First-principles data

Formula & Space group & Case & experiment & Functional & Remark & Result \\
\hline
TaVW$_2$O$_{11}$ & R3m, no. 160 & - & - & r²SCAN+rVV10 & doubtful & directionally averaged hole effective mass (harmonic mean) 2.591 m_0 \\
loellingite FeAs$_2$(010) surface & - & 8.8 Å thin film & - & rSCAN & doubtful & work function 5.18 eV \\
Mn$_2$FeSn(100) surface & Ama2, no. 40 & 6.3 Å thin film & - & PBEsol & doubtful & density of states within about 0.2 eV of the Fermi energy 1.017 states/eV per atom; degree of spin polarisation around E$_F$ -26.09 % \\
In$_2$NP(11$\bar{2}$0) surface & P3m1, no. 156 & 5.8 Å thin film & - & PBE & - & surface energy σ 0.53 J/m^2 \\
In$_3$GaTe$_2$Se$_2$ & P3m1, no. 156 & - & - & optB88-vdW & - & theoretical largest energy gap near the Fermi level 0.247 eV; theoretical E$_{gap}$ (HOMO-LUMO) 0.247 eV \\
Hf$_5$C$_2$N$_3$ & C2/m, no. 12 & Se substituting for N (SeN) (site 2 of 2), 1 out of 9 & - & PBE & - & density of states within about 0.4 eV of the Fermi energy 0.243 states/eV per atom \\
Mo$_4$SSe$_3$Te$_4$ & Pm, no. 6 & neutral Se monovacancy (VSe) (site 3 of 3), 24-site supercell & - & TPSS & - & theoretical E$_{gap}$ (HOMO-LUMO) 0.000 eV \\
Ba$_2$SrHf$_3$O$_9$ & P2/m, no. 10 & neutral Hf monovacancy (VHf) (site 1 of 2), 30-site supercell & - & PBEsol & doubtful & total magnetic moment per cell 3.998 Bohr magnetons \\
Cd2Hg2Mg3ZnSe8 & Cm & - & - & PBEsol & doubtful: it includes the strain energy of another functional's geometry & CdHgZn$_2$Se$_4$–CdHgMg$_2$Se$_4$ mixing energy (Pmm2 endmembers as reference) 1.400 meV/atom \\
Ag & Fm-3m & Pt substituting for Ag, 1 in 27 & - & r²SCAN+rVV10 & doubtful & density of states within about 0.4 eV of the Fermi energy 0.235 states/eV per atom \\
ordered GaP$_{0.5}$As$_{0.5}$ & P3m1, no. 156 & neutral native As interstitial ($\mathrm{As_{i}}$), 36-atom supercell, referenced to the pure elements & - & PBE & doubtful: it includes the strain energy of another functional's geometry & formation enthalpy 4.13 eV \\
α-CaF$_2$(111) surface & - & 12.5 Å thin film & - & PBEsol & - & mean NN distance 2.341 angstrom; geometric slab thickness excluding atomic radii 10.99 angstrom; closest atom–atom distance 2.335 angstrom \\
LuCuS$_2$(11$\bar{2}$0) surface & P3m1, no. 156 & 5.7 Å thin film & - & PBE & doubtful: it includes the strain energy of another functional's geometry & surface energy σ 0.81 J/m^2 \\
NaLiTa$_2$O$_6$ & R3, no. 146 & - & - & PBE & doubtful: it includes the strain energy of another functional's geometry & formation energy -2.66 eV atom⁻¹ \\
Bi$_2$Te$_3$ & R$\bar{3}$m, no. 166 & - & band gap = 0.13 eV (tetradymite-type, 300 K) & PBE+D3(BJ) & - & theoretical bandgap 0.24 eV \\
PdCoO$_2$ delafossite(11$\bar{2}$0) surface & - & 4.2 Å thin film & - & PBEsol & - & density of states within about 0.2 eV of the Fermi energy 0.882 states/eV per atom \\
Pb$_3$ZrTi$_2$O$_9$ & P4mm, no. 99 & - & - & PBE & - & theoretical largest energy gap near the Fermi level 1.632 eV; theoretical E$_{gap}$ (HOMO-LUMO) 1.632 eV \\
Fe$_6$CoPt & P4/mmm, no. 123 & neutral Pt monovacancy (VPt), 32-site supercell & - & PBEsol & - & density of states within about 0.4 eV of the Fermi energy 0.773 states/eV per atom; degree of spin polarisation around E$_F$ -29.41 %; total magnetic moment per cell 71.42 Bohr magnetons; largest local magnetic moment (spin contribution) 2.742 Bohr magnetons \\
rutile WO2 & P42/mnm & - & - & PBE & - & density of states within about 0.2 eV of the Fermi energy 0.286 states/eV per atom \\
InGaAlAs$_3$ & Cm, no. 8 & - & - & PBE & - & cell volume per atom 25.5 Å^3/atom \\
HfO2 & P42/nmc & (100) surface, 7.1 Å film & - & PBE0@PBE & - & ionization potential (IP) 7.36 eV \\
NaAgSe & P4/nmm, no. 129 & neutral Ag monovacancy (VAg), 24-atom supercell, referenced to the pure elements & - & LAK & doubtful: it includes the strain energy of another functional's geometry & formation enthalpy 0.94 eV \\
ordered Ge$_{0.5}$Si$_{0.5}$C(11$\bar{2}$0) surface & R3m, no. 160 & 9.5-Å-thick slab passivated with hydrogen & - & PBEsol & - & slab thickness between the outermost non-H nuclei 7.981 angstrom; minimum interatomic distance excluding H atoms 1.871 angstrom \\
CoNiSi$_2$ & - & (110) thin film, ~9 Å slab cut parallel to {110} of the tetragonal parent structure, with Fe occupying the outermost Co sites & - & r2SCAN & doubtful & work function 4.83 eV \\